Computed values

| compound | space group | method | remark | ΔE$_{f}$ [eV/atom] |
|---|---|---|---|---|
| UPt4Cd | F-43m | r2SCAN meta-GGA | not the ground state; doubtful | -0.71 |
| KLiO$_{2}$Zn | C2/m | DFT (PBEsol) | - | -1.60 |
| C$_{2}$CuN$_{2}$Se$_{2}$ | C2/m | PET-OMat-S (machine-learned potential) | doubtful: it includes the strain energy of another functional's geometry | 0.39 |
| Ir$_{2}$MgSi$_{2}$ | Pmmn | PET-MAD-S 1.6 (machine-learned potential) | - | -0.60 |
| TiTaMoCo | Imm2 | PET-OMat-S (machine-learned potential) | - | -0.09 |
| O$_{8}$Zr$_{5}$ | R$\bar{3}$m | MACE-MPA-0 (machine-learned potential) | doubtful: it relaxed to a cell whose proportions differ from the given one's by over 8% | -2.98 |
| Ni5Au2Sn | I4/mmm | HSE06 hybrid DFT | - | 0.02 |
| Mg4Sb2S | I4/mmm | PET-MAD-S 1.6 (machine-learned potential) | - | -0.64 |